Simulation summary

Compound & Symmetry & System & Method & Remark & Result \\
\hline
amorphous HfO2 with 6.7 OH per nm² & - & reaction OH* + MeSH → SMe* + H2O (MeSH = methanethiol), 1.19 nm² cell, gas at 10 Pa & transition-state theory on HSE06-D3(BJ)//r²SCAN+rVV10 & r2SCAN+rVV10 missed its lab check on sticking probabilities; an unconfirmed saddle; one patch of a glass that a learned potential made; the product isn't quite the equation's; the saddle may be that of another motion; with estimated vibrations & log10 of the net turnover frequency in s⁻¹ at 150 °C, neglecting competing reactions 3.7; log10 of the net turnover frequency in s⁻¹ at 250 °C, neglecting competing reactions 3.7; log10 of the net turnover frequency in s⁻¹ at 350 °C, neglecting competing reactions 3.5; log10 of the net turnover frequency in s⁻¹ at 450 °C, neglecting competing reactions 3.2 \\
amorphous indium gallium zinc oxide with an atomic ratio of In:Ga:Zn = 2:2:1 & - & O atom (bonded to 2 Ga and 1 Zn; 3.06 Å from the defect) at interstitial H (charge -1; as a hydroxyl; nearest metals Zn at 2.2 Å, In at 2.5 Å, In at 2.6 Å, Ga at 2.7 Å and Zn at 2.7 Å) & LAK on r²SCAN geometries & such values missed their lab check; a learned potential made the glass; metals trap two of the electrons, and in HSE06 such forms are almost never as stable as charge +1; includes a lasting rearrangement of the glass & ¹⁷O NMR quadrupolar coupling parameter C_Q 4.52 MHz \\
amorphous indium gallium zinc oxide with an atomic ratio of In:Ga:Zn = 1:1:2 & - & O atom (bonded to 2 In and 1 Zn; 2.84 Å from the defect) at an O vacancy (charge 0; the missing O was bonded to 2 In and 2 Zn; nearest metals Zn at 1.7 Å, In at 2.0 Å, In at 2.1 Å, Zn at 2.4 Å and In at 3.2 Å) & LAK on r²SCAN geometries & such values missed their lab check; a learned potential made the glass & ¹⁷O NMR quadrupolar coupling parameter C_Q 3.74 MHz \\
a-Ga-Zn-O (cation ratio Ga:Zn = 5:1) & - & O atom (bonded to 2 Ga and 1 Zn; to 3 Ga and 1 Zn without the defect; 2.62 Å from the defect) at interstitial H (charge -1; as H on metal; nearest metals Ga at 1.6 Å, Ga at 2.5 Å, Ga at 2.8 Å, Ga at 3.0 Å and Ga at 3.3 Å) & LAK on r²SCAN geometries & such values missed their lab check; a learned potential made the glass; usually not the lowest form at this charge & ¹⁷O NMR quadrupolar coupling parameter C_Q 4.68 MHz \\
CH$_3$C(C)(CH$_3$)NH$_2$/Co(0001) adsorption system & - & - & r²SCAN+rVV10//rev-vdW-DF2 & the same calculation in rev-vdW-DF2 missed its lab check & formation energy referenced to gas-phase CH$_4$, NH$_3$ and H$_2$ 3.37 eV \\
YAG (yttrium aluminium garnet) & - & Ti at the Y position & r²SCAN with HSE06 band edges & this method missed its lab check & most positive thermodynamically stable charge state 1 e; lower limit of the stable charge states -1 e \\
Ni$_4$P$_2$Zr & P4$_2$/mnm, #136 & r2SCAN structure & HSE06 & - & ρλ along the a axis at constant λ 11.7 ×10⁻¹⁶ Ω m²; resistivity–mean free path product for transport along c, constant-λ approximation 11.8 ×10⁻¹⁶ Ω m²; ρλ (constant λ, from direction-averaged σ) 11.7 ×10⁻¹⁶ Ω m² \\
organosilicate glass (SiCOH) with 25% of the bridging O atoms replaced by CH$_2$ (Si$_{32}$C$_{16}$O$_{48}$H$_{32}$ supercell) & - & reaction Si-O + HBr → Si-Br + H-O of one molecule with one Si-O bond, at one 1.6 Å bond picked as typical, with the attacked Si bonded to 4 O, and the leaving O to 2 Si at an angle of 158° to the bond & r²SCAN+rVV10 & the glass is a bond-switching model & zero-point contribution to the precursor-state energy (referenced to the gas-phase molecule and pristine glass) 0.05 eV \\
interstitial F at the coincidence interface of C54 TiSi2(001) with Ru(0001) & - & one solute atom per 0.79 nm², matched at 1:3 surface cells, rotated by 29.9°, Ru strained by 2% and 1.4%, with a the shortest axis and c the longest & r²SCAN & not checked against measurements; an idealized interface, with no sites tried inside the Ru; the conductor would break within itself first & free-surface segregation energy from an interstitial site in bulk TiSi$_2$ (negative if bound), solute on the TiSi$_2$ fracture surface -4.59 eV \\
OH occupying one Se site in an unsupported 1T-phase HfSe$_2$ monolayer & - & - & HSE06 & - & equilibrium charge state at midgap 1 e; maximum stable defect charge q$_{max}$ 1 e; lower limit of the stable charge-state range -1 e \\
gas-phase reaction ScCl$_3$ + HI → ScCl$_2$I + HCl & - & - & ωB97X-D3(BJ) & - & entropy of reaction at 298 K and 1 bar 5.9 J/(mol K); reaction zero-point energy change ΔE$_{ZPE}$ 2.5 kJ/mol \\
OH/4H-SiC(0001) (1 OH on every top-layer Si) & - & Hf atom (in Cl3Hf; bonded to 3 Cl, and to 3 O of the surface) of the adsorbed product of the step O-H* + HfCl4 → O-HfCl3* + HCl, coverage 1.02 per nm² & r²SCAN ΔSCF on r²SCAN+rVV10 geometries & its lab check passed, but had no case like this; an idealized termination; its calibration, in a metal, may not carry over; the product may have lower forms; less sure for a transition metal in a compound & BE(Hf 4f7/2) relative to E$_{vac}$ of the surface prior to adsorption (single-line experimental calibration) 21.78 eV \\
MoSi$_2$ (moly disilicide) & I4/mmm, #139 & Cu diffusing by the vacancy mechanism, on Mo's site, paired with a vacancy of Mo & RPBE on r²SCAN geometries & not checked against measurements; an upper bound; activation energies built on it missed their lab check & migration energy in the (001) plane 5.84 eV; upper-bound activation energy for migration in three dimensions 6.39 eV; maximum saddle-point energy of the dopant-moving jumps, with the lowest dopant–vacancy pair as zero 2.37 eV \\
initially unpassivated InP(110) with hydrogen adsorbed to an areal density of 1.4 atoms/nm² & - & reaction H(g) → H(surface), 1.47 nm² cell & RPBE//r²SCAN+rVV10 & r2SCAN+rVV10 missed its lab check on metals & ΔE$_r$ averaged over coverage from 0 to this value -2.41 eV \\
InGaZnO$_4$ in the amorphous state & - & In atom (neighbours O at 2.14, 2.16, 2.31 and 2.43 Å; nearest metal Zn at 3.01 Å; 2.47 Å from the defect) with the most spin in its sphere at an O vacancy holding one H (charge 0; as H on metal; the missing O was bonded to 1 In, 1 Ga and 1 Zn; nearest metals Ga at 1.8 Å, Zn at 2.1 Å, In at 2.5 Å, Zn at 2.7 Å and Zn at 3.2 Å) & r²SCAN & not checked against measurements; a learned potential made the glass; it may ionize in a larger cell; this method's Ga and In couplings were 30 to 70% too small in two measured radicals; the isotropic part lacks core polarization; this form is never the stable one in HSE06 & ¹¹⁵In isotropic hyperfine coupling constant 5720 MHz; principal hyperfine parameter A$_{ii}$ of ¹¹⁵In (smallest in magnitude) 5664 MHz; intermediate-magnitude principal value of the ¹¹⁵In hyperfine tensor 5666 MHz; largest-magnitude principal value of the ¹¹⁵In hyperfine tensor 5831 MHz \\
bare Si(100), with buckled dimers (p(2×2)) & - & surface Si atom (bonded to 3 Si, and to O of the adsorbate; 0.3 Å below the adsorbate-free surface's top heavy atom) beside reacted WOCl4 (split into Cl2OW (on Si) and 2 × Cl (on Si)), coverage 0.85 per nm² & PBEsol ΔSCF on r²SCAN+rVV10 geometries & its lab check passed, but had no case like this; other products may be lower & BE(Si 2p3/2) relative to E$_{vac}$ of the surface prior to adsorption (single-line experimental calibration) 105.50 eV; Si 2p3/2 binding energy shift relative to the substrate peak 1.16 eV \\
ZrN (zirconium(III) nitride) & Fm-3m, #225 & Co diffusing by the vacancy mechanism, on Zr's site, paired with a vacancy of Zr & HSE06 on r²SCAN geometries & not checked against measurements; a hybrid on so coarse a k-mesh is unreliable in a metal; activation energies built on it missed their lab check & migration barrier in all three dimensions 3.23 eV \\
amorphous indium gallium zinc oxide with an atomic ratio of In:Ga:Zn = 4:2:3 & - & Zn atom (bonded to 4 O; 3.49 Å from the defect) at an O vacancy holding one H (charge +1; as H on metal; the missing O was bonded to 1 In, 1 Ga and 2 Zn; nearest metals Ga at 1.7 Å, Zn at 2.1 Å, In at 2.5 Å, Zn at 2.8 Å and Zn at 3.5 Å) & r²SCAN & not checked against measurements; a learned potential made the glass; without the cell's charged background, about 0.2 eV higher per unit of positive charge; with the core hole its sign may differ & Zn 1s binding energy shift without final-state effects, relative to the Zn average in the defect-free film -0.26 eV; defect-induced initial-state shift in the Zn 1s binding energy of the same atom -0.01 eV \\
anatase TiO$_2$:Sc (2 Sc replacing Ti, 1 O vacancy, 8-formula-unit cell) & - & lowest arrangement found, stress-free, space group P1, the ideal anatase cell's axes a ≤ b & PBEsol & not checked against measurements; the anatase cell is probably only metastable; the anatase cell is partly reconstructed & a 3.501 Å; unit-cell dimension b 3.698 Å; c-axis lattice constant 10.617 Å; formula-unit volume 33.27 Å³; largest departure of a unit-cell angle from 90° 14.1 ° \\
the transition state of the gas-phase oxidative addition Ir(acac)(CO) + NH3 → IrH(acac)(NH2)(CO) & - & singlet path; acac: acetylacetonate & ωB97X-D3(BJ) & - & length of the N-H bond being cleaved 1.52 Å; Mayer bond index of the breaking N···H bond 0.33; Ir-N distance (forming bond) 2.04 Å; Mayer bond order between the bond-forming Ir and N atoms 0.76; Ir-H distance (forming bond) 1.59 Å; Mayer bond order between the bond-forming Ir and H atoms 0.71 \\
zircon-type ZrSiO$_4$ & - & O vacancy complexed with an O vacancy, in its lowest form at each charge & HSE06 & not checked against measurements & defect relaxation volume for q = 0 -4.0 Å³; formation energy sensitivity to equibiaxial tensile strain in the (001) plane for the defect with charge 0, ∂E$_{form}$/∂ε 18 meV/%; rate of change of the formation energy with uniaxial-stress tensile strain along [100], q = 0, lowest value over orientations 8 meV/%; highest slope of formation energy vs. tensile strain among defect orientations, uniaxial stress along [100], charge 0 9 meV/% \\
gaseous SiH3SiH & - & name: silylsilylene & binary-encounter-Bethe (BEB) theory on Hartree-Fock orbitals with an ωB97M-V threshold & not checked against measurements & k$_{iz}$ (Maxwellian, T$_e$ = 2 eV) 5.3e-16 m³/s; k$_{iz}$ (Maxwellian, T$_e$ = 3 eV) 3.5e-15 m³/s; k$_{iz}$ (Maxwellian, T$_e$ = 5 eV) 1.9e-14 m³/s; k$_{iz}$ (Maxwellian, T$_e$ = 10 eV) 8e-14 m³/s \\
carbon–strontium neutral-atom pair in isolation & - & lowest electronic state found, classical scattering by the repulsive part of the potential, by centre-of-mass energy & scalar-relativistic Hartree-Fock & not checked against measurements & transport cross section at 100 eV 2.57 Å²; transport cross section at 300 eV 1.46 Å²; transport cross section at 1000 eV 0.658 Å²; transport cross section at 3000 eV 0.281 Å² \\
dissociative (e,2e) reaction of gas-phase In(OAc)$_3$ leading to neutral In(OAc)$_2$ and structurally rearranged OAc⁺ & - & - & PBE0-D3(BJ)//ωB97X-D3(BJ) & not checked against measurements & thermochemical threshold E$_{th}$(0 K) 11.77 eV \\